First-principles data

Task: estimate the DFT-HSE06 result for amorphous indium zinc oxide (1:5 In:Zn) with one O replaced by N (in place of an O atom that was bonded to four Zn atoms at 1.93, 1.99, 2.04 and 2.07 Å) (remark: a learned potential made the glass; not checked against measurements, and a related check on crystals missed; one site in one model).
Answer: transition level above valence band (+1/-1) 1.70 eV

Q: What does HSEsol give for the complex formed by an Al atom occupying a Zn lattice site and a missing Zn atom (Al(Zn)–v(Zn)) in zinc oxide (energetically preferred configuration in each charge state) (remark: not checked against measurements)?
A: The transition level above valence band (0/-1) is 0.72 eV, the pressure coefficient of the transition level's height above the valence band (0/-1) is -9 meV/GPa and the pressure coefficient of the transition level's depth below the conduction band (0/-1) is 24 meV/GPa.

Task: estimate the DFT-r2SCAN result for N on O's site in amorphous In-Ga-Zn oxide (In:Ga:Zn = 1:4:1) (at an O site originally bonded to Ga at 1.81 Å, Ga at 1.93 Å, Ga at 1.94 Å) (remark: a learned potential made the glass; not checked against measurements, and a related check on crystals missed; one site in one model; includes a lasting rearrangement of the glass).
Answer: transition level above valence band (+1/-1) 0.92 eV

Q: What does dielectric-dependent range-separated hybrid r²SCAN give for an interstitial of Ti within the atomic layer of free-standing single-layer InSe (remark: such values missed their lab check)?
A: The transition level above valence band (+2/+1) is 0.79 eV, the transition level below conduction band (+2/+1) is 2.39 eV and the transition level relative to the vacuum level (+2/+1) is -6.16 eV.

Task: estimate the r²SCAN+rVV10 + SOC result for W-for-Se substitution in a suspended 2H Janus WSSe monolayer (remark: such values missed their lab check).
Answer: transition level above valence band (+2/+1) -0.80 eV, transition level below conduction band (+2/+1) 2.38 eV, transition level relative to the vacuum level (+2/+1) -6.23 eV, transition level above valence band (+1/0) 0.47 eV, transition level below conduction band (+1/0) 1.11 eV and transition level relative to the vacuum level (+1/0) -4.96 eV

Q: What does DD-r²SCAN give for a Fe atom occupying a Ga lattice site (Fe(Ga)) in IGZO (P2/m, #10) (cation-ordered cell, M = 4 μB at charge +1, M = 5 μB at charge 0)?
A: The transition level above valence band (+1/0) is 0.85 eV and the transition level below conduction band (+1/0) is 3.23 eV.

Q: What does r²SCAN+rVV10 give for substitutional defect (CH)_Te in an unsupported 2H-MoTe2 monolayer (remark: a carrier spreads over the cell; the carrier is lower when delocalised; such values missed their lab check)?
A: The transition level above valence band (+1/0) is -0.59 eV, the transition level below conduction band (+1/0) is 1.76 eV and the transition level relative to the vacuum level (+1/0) is -5.66 eV.

Q: What does r²SCAN with HSE06 band edges give for a Mn atom occupying a Si lattice site (Mn(Si)) in GeSi3 (P-4m2, #115) (ordered alloy, host site 2g (neighbors: 2 × Si, 2 × Ge, ⟨d⟩ = 2.38 Å)) (remark: less sure for a partly filled d or f shell; this method missed its lab check)?
A: The transition level above valence band (+1/0) is 0.26 eV, the transition level below conduction band (+1/0) is 0.67 eV, the transition level above valence band (0/-1) is 0.61 eV and the transition level below conduction band (0/-1) is 0.31 eV.